First-principles data

crystal	space group	case	functional	remark	result
reaction Rh(acac)3* → Rh(acac)2* + acac* on Si-terminated MnP-type RhSi(011) (axes b < a < c) precovered with 2.5 N(CH3)2 per nm²	-	1.58 nm² cell, acac: acetylacetonate	RPBE//rev-vdW-DF2	a lower path may have been missed; the reactant is unbound in this method, so this means little	energy barrier for the surface reaction from the adsorbed initial state 3.17 eV
SF6 on β-Si3N4(0001) with 6.0 F and 6.0 NH per nm²	-	adsorbed without dissociation, 0.67/nm²	r²SCAN+rVV10	-	shortest nonbonded F···H distance between adsorbate F and surface H 2.34 Å; largest change in S–F bond distance upon adsorption 0.018 Å
(100)-oriented 180° domain wall in tetragonal PbTiO3	-	with a and b clamped to SrTiO3	HSE06 on r²SCAN+rVV10 geometries	not checked against measurements; may not be converged with the cell's length	DW migration barrier (whole wall, one step) 104.1 mJ/m²
hydroxylated monoclinic HfO2(-111), with 2.3 terminal OH and 2.3 bridging OH per nm²	-	reaction O-H* + SiH3(NSi2H6) → O-SiH3* + disilazane (first ligand exchange), 1.31 nm² cell	r²SCAN+rVV10	not checked against measurements	E_rxn at the most stable site found (separated products vs. separated reactants) -0.82 eV
NO adsorbed on Si(100)-(2×1), with one OH and one H on each dimer, and every OH on the same side of the row	-	coverage 0.85 per nm², intact	RPBE-D3//r²SCAN+rVV10	not checked against measurements; at best metastable, as a reacted form is lower in r2SCAN+rVV10	adsorption energy E_ads (negative = exothermic) -0.18 eV
Bi_Se in free-standing puckered monolayer SnSe	-	-	rev-vdW-DF2	a carrier spreads over the cell; not checked against measurements	formation enthalpy of the neutral defect relative to solid Bi and solid Se 1.72 eV
clean Ir(111)	-	ordered monolayer of the carboxylic acid C19H38O2 (R-COOH → RCOO* + ½ H2, R = octadecyl), surface density 4.49 molecules per nm², 2 in each cell	r²SCAN+rVV10 on rev-vdW-DF2 geometries	not checked against measurements; a thicker slab probably binds a little more strongly	SAM formation energy per molecule vs the unfunctionalized surface and gas-phase precursor (negative if exothermic) -2.50 eV
clean TiN(100) versus amorphous SiO2 with a surface OH density of 4.1 per nm²	-	initial uptake of tetrakis(dimethylamido)molybdenum after the inhibitor (dimethylamino)trimethylsilane (100 Pa; a layer with a one-molecule gap in each cell wherever it stays), precursor partial pressure 10 Pa	transition-state theory on r²SCAN+rVV10 (no better than guessing on published processes)	this method missed its lab check on sticking probabilities; first steps on ideal surfaces, not a film's selectivity; one patch of a glass that a learned potential made; the slab has a lower form; this approach missed its lab check on selectivity; uptake on SiO2 is rough; uptake on TiN(100) may be too high	decades of uptake selectivity, TiN(100) over SiO2, at 150 °C 13.0; decades of uptake selectivity, TiN(100) over SiO2, at 250 °C 12.2
inward diffusion of B at the Ru/Si-terminated CsCl-type RuSi(110) surface	-	1.4 × 10¹⁴ B atoms/cm², migration from the most favorable site no deeper than 2.15 Å to the most favorable one 2.15–4.3 Å deep	r²SCAN+rVV10 + harmonic transition-state theory on rescaled rev-vdW-DF2 geometries and vibrations	not checked against measurements; a host atom moved far off its site	base-10 logarithm of the rate constant in s⁻¹ at 200 °C -22.2; base-10 logarithm of the rate constant in s⁻¹ at 300 °C -16.1; base-10 logarithm of the rate constant in s⁻¹ at 400 °C -11.9
zinc-blende GaAs	-	boron dopant on an arsenic site (BAs), charge state -2, free-carrier scattering neglected, defect concentration 1 × 10²⁰ cm⁻³	PBEsol (partly with r²SCAN force constants) + T-matrix and Boltzmann transport	the same calculation in r2SCAN missed its lab check on dopants that give free carriers	average inverse relaxation time for phonon-defect scattering at 0.5 THz (mass term only) 0.011 ns⁻¹; average inverse relaxation time for phonon-defect scattering at 1 THz (mass term only) 0.19 ns⁻¹; average inverse relaxation time for phonon-defect scattering at 1.5 THz (mass term only) 1.2 ns⁻¹; average inverse relaxation time for phonon-defect scattering at 2 THz (mass term only) 6.2 ns⁻¹; average inverse relaxation time for phonon-defect scattering at 3 THz (mass term only) 26 ns⁻¹; average inverse relaxation time for phonon-defect scattering at 4 THz (mass term only) 7.8 ns⁻¹
gaseous SnMeCl3	-	name: trichloro(methyl)tin	ωB97X-D3(BJ)	-	Sn-C internuclear distance 2.102 Å; centre-to-ligand Sn–Cl distance 2.297 Å; θ_C-Sn-Cl 112 deg; Cl–Sn–Cl valence angle 107 deg
C6* (chain) → CCCCC* + C* on Al-terminated Al3Ti(110)	-	chain-C6: a chain of bare carbon atoms	rev-vdW-DF2	the barrier may be too low, as DFT didn't follow the whole path	dTS(C–C) of the breaking bond 2.38 Å; modulus of the imaginary harmonic frequency of the transition structure on a rigid slab 158 1/cm; net charge on the adsorbate at the saddle point (Bader partitioning) -6.84 e; zero-point vibrational energy correction to the forward reaction barrier -0.06 eV
monoclinic HfZrO4	#7	tantalum dopant on a hafnium site (TaHf), alloy with ordered site occupancies, energetically preferred defect structure taken separately for each charge	DFT-r2SCAN	the supercell may bias an open shell's anisotropy; not checked against measurements	lowest eigenvalue of the elastic dipole tensor in charge state 0 (positive for lattice expansion) -3.0 eV; second-largest principal component of the elastic dipole tensor for charge state 0 (positive if the defect expands the lattice) -2.1 eV; maximum eigenvalue of the elastic dipole tensor Pij for q = 0 (positive = expansive) -1.1 eV
α-quartz SiO2	P3221	F on O's site next to a vacancy of Si, charge -1, atom: Si with 5 O at 1.67 to 1.83 Å and 1 Si at 2.50 Å, 1.8 Å from the defect	r²SCAN ΔSCF	such values missed their lab check; the frozen core may make Si's shifts 10 to 20% too large	ΔEB(Si 2p) relative to the perfect crystal -1.37 eV; initial-state term of ΔEB(Si 2p) (defective minus perfect crystal) -1.07 eV; screening contribution to the Si 2p binding-energy shift with respect to the pristine crystal -0.30 eV
fivefold site of GaF3(01-12)	-	reaction Ga* + 3 F* + HCOOH(g) → Ga vacancy + GaF2(HCOO)(g) + HF(g) at a top Ga atom (originally bonded to 5 F), A = 2.01 nm² per surface cell	RPBE//r²SCAN+rVV10	r2SCAN+rVV10 missed its lab check on which materials etch	overall reaction energy per atom removed 2.02 eV
4H-SiC	P63mc	Au on C's site, 4H polytype, hexagonal (h) C site, charge +3, no free-carrier scattering, 1e20 defects/cm³	r²SCAN + T-matrix and Boltzmann transport	this method missed its lab check on dopants that give free carriers; the defect's scattering is probably a little low	average phonon-defect relaxation rate 1/τ at 2 THz, force-constant change only 0.35 ns⁻¹; average phonon-defect relaxation rate 1/τ at 3 THz, force-constant change only 2.2 ns⁻¹; average phonon-defect relaxation rate 1/τ at 4 THz, force-constant change only 13 ns⁻¹; average phonon-defect relaxation rate 1/τ at 6 THz, force-constant change only 170 ns⁻¹; average phonon-defect relaxation rate 1/τ at 8 THz, force-constant change only 100 ns⁻¹; average phonon-defect relaxation rate 1/τ at 12 THz, force-constant change only 100 ns⁻¹
loss of one H atom from adsorbed CH3NH to the Cu(111) surface, leaving CH2NH* and H*	-	-	rev-vdW-DF2	this method missed its lab check	energy barrier for the surface reaction from the adsorbed initial state 1.11 eV
indium zinc oxide (amorphous, 1 In per 1 Zn)	-	O atom (bonded to 3 In and 1 Zn at 1.98 to 2.24 Å), quenched sample no. 1, free of defects	DFT-r2SCAN	such values missed their lab check; a learned potential made the glass; the sign means little, as η is near 1	¹⁷O NMR quadrupolar coupling parameter C_Q -2.11 MHz; asymmetry ηQ of the quadrupole coupling tensor 0.94
isolated neutral P–Y atom pair	-	lowest electronic state found, positive when Y carries the partial positive charge	scalar-relativistic r²SCAN	-	electric dipole moment at an internuclear distance of 0.5 Å 3.48 D; electric dipole moment at an internuclear distance of 0.6 Å 4.39 D; electric dipole moment at an internuclear distance of 0.7 Å 4.26 D; electric dipole moment at an internuclear distance of 0.8 Å 3.48 D; electric dipole moment at an internuclear distance of 0.9 Å 2.82 D; electric dipole moment at an internuclear distance of 1 Å 2.58 D
wurtzite GaN	P63mc	Ge migration by the interstitial mechanism, path: the lowest for long-range travel within one plane, charge +2	DFT-r2SCAN	a rival form or path lies close; not checked against measurements	activation energy for migration under hydrostatic strain, volume change -1.5% 0.774 eV; activation energy for migration under hydrostatic strain, volume change +1.5% 0.756 eV; activation energy for migration under -2% biaxial strain in the (001) plane 1.239 eV; activation energy for migration under +2% biaxial strain in the (001) plane 0.376 eV; minimum hopping barrier among orientations at ε = -1% under uniaxial stress σ ∥ [100] 0.810 eV; minimum hopping barrier among orientations at ε = +1% under uniaxial stress σ ∥ [100] 0.652 eV
1L-SnTe in the SnS-type phase	-	armchair strain: -2%, zigzag axis: fixed, ions relaxed, initial structure: polar	DFT-PBEsol	not checked against measurements; it has no polar well	in-plane lattice constant along armchair 4.384 Å; length of the zigzag lattice vector 4.473 Å; thickness from atomic positions (z_max − z_min) 3.18 Å; polar cation displacement along the armchair direction -0.001 Å; 2D membrane stress in the armchair (AC) direction (+ tensile, − compressive) -1.03 N/m; zigzag-direction 2D stress (positive in tension) -0.58 N/m
H interstitial in amorphous In-Ga-Zn-O (In:Ga:Zn = 3:1:2)	-	q = -1, d(H–Zn) = 1.70 Å, d(H–In) = 1.91, 2.18 Å, nearest H···O = 2.41 Å	DFT-r2SCAN	a learned potential made the glass; this method's wavenumbers just missed their lab check	maximum harmonic vibrational wavenumber of H 1425 1/cm; Bader charge of the hydrogen atom -0.48 e
elementary step CHCHC* → CHCC* + H* over the silicon-terminated (021) facet of C49-phase TiSi2 (axis convention a < c < b)	-	-	harmonic transition-state theory on r²SCAN+rVV10//rev-vdW-DF2	the same calculation in rev-vdW-DF2 missed its lab check on barriers; a much lower path may exist	log10 of the forward rate constant in s⁻¹ at 200 °C -2.2; log10 of the forward rate constant in s⁻¹ at 300 °C 0.5; log10 of the forward rate constant in s⁻¹ at 400 °C 2.4; lg(k_rev/s⁻¹) at 300 °C, site-normalised, unit coverages 2.3
tetragonal WSi2	#139	Ru solute, element-rich limits at μi = μi(pure element) or where a vacancy formation energy reaches zero, other compounds neglected	PBEsol on r²SCAN geometries	the same calculation in r2SCAN missed its lab check; may not be converged with the cell's size; this route is in doubt	Q (V_W mechanism, equilibrium, W-rich, from the most stable site) 9.71 eV; activation energy for W-vacancy-mediated diffusion at equilibrium under Si-rich conditions, referenced to the most stable site 8.37 eV
amorphous SiO2 sandwiched between Ru(0001) electrodes with 1.1 additional O atoms/nm²	-	Si atom (bonded to 3 O at 1.65 to 1.73 Å and 1 Ru at 2.34 Å; 2.1 Å into the amorphous SiO2 from the electrode's outer plane) in a stack	r²SCAN ΔSCF	atoms' shifts narrowly missed their lab check; one small model of the interface; the shift's zero is unsure by a few tenths of an eV; the frozen core made Si's shifts 12% too large in test molecules	silicon 2p binding energy minus its average over the amorphous SiO2 region 3 to 5.5 Å away from the metal -1.79 eV
isolated neutral Be–Tl atom pair	-	lowest state found, head-on (180° c.m. scattering), c.m. energies	scalar-relativistic r²SCAN	not checked against measurements	distance of closest approach at 1000 eV 0.4034 Å; distance of closest approach at 3000 eV 0.2579 Å
Al-terminated θ-CuAl2(110) with a flat, clean surface	-	cut with its top layer 1.35 Å above the next (Al) layer, termination variant 1, 163 Å² surface cell	DFT-r2SCAN	not checked against measurements	k∥-conserving fraction of electron reflection 1; fraction of electron reflection that is interband 0.16
amorphous indium gallium zinc oxide with an atomic ratio of In:Ga:Zn = 5:1:6	-	In atom (bonded to 6 O; 3.88 Å from the defect) at an O vacancy holding one H (charge +1; as H on metal; the missing O was bonded to 1 In and 3 Zn; nearest metals Zn at 1.8 Å, In at 2.1 Å, Zn at 2.4 Å, Zn at 2.4 Å and In at 3.6 Å)	DFT-r2SCAN	such values missed their lab check, which had only other elements; a learned potential made the glass	¹¹⁵In quadrupolar coupling constant C_Q -158 MHz; asymmetry ηQ of the quadrupole coupling tensor 0.71
gaseous RuHCl	-	name: chlorohydridoruthenium	PBE0-D3(BJ)//ωB97X-D3(BJ)	not checked against measurements; a ground state's spin is unsure	vertical ionization energy 9.71 eV; adiabatic ionization energy (AIE) 8.44 eV; vertical electron affinity 2.03 eV; adiabatic electron affinity 2.10 eV
wurtzite InN	#186	interstitial hydrogen (H(i)), in the q = +1 charge state	DFT-HSE06	from a small supercell, whose images affect the defect strongly; rough, as an atom is too loosely held to be harmonic	radial force constant of the shortest H–N pair 36.0 eV/Å²; force constant k of the H–In stretch (3 nearest In atoms) 2.9 eV/Å²; H–N stretching force constant for the 2nd to 3rd nearest N atoms -0.2 eV/Å²
perovskite-type SrTiO3 co-doped on the O sublattice with 1 N and 1 F per 8 formula units	-	minimum-energy configuration among those examined, symmetry P1, at zero applied stress	r²SCAN+rVV10	not checked against measurements; its symmetry isn't settled	Ti-site ECoN 5.8; maximum displacement d_max of Ti from its ideal site 0.17 Å; maximum displacement d_max of O from its ideal site 0.21 Å; maximum displacement d_max of N from its ideal site 0.09 Å; maximum displacement d_max of F from its ideal site 0.11 Å
Si dangling bond (backed by two Ge and one Si) with added Br near the interface of HfO2/SiO2 on Si0.75Ge0.25(001) strained to Si	-	0.6 Å deep in Si0.75Ge0.25 from interface 4, the bottom (001) face of Si0.75Ge0.25 in contact with SiO2	DFT-r2SCAN	one site in one model; shallow levels aren't counted; a lower structure may be missing	q (E_VBM ≤ EF ≤ E_CBM, Si0.75Ge0.25) 0.00 e